Simulation summary

## clean InAs(110) surface, reaction Sb (adatom) + As (top layer) → Sb (top layer) + As (adatom) (an adatom's exchange into the top layer), 1.57 nm² surface cell
r2SCAN+rVV10 results
q$_{Bader}$ of the reacting As atom at the TS: -0.61 e
q$_{Bader}$ of the reacting Sb atom at the TS: -0.12 e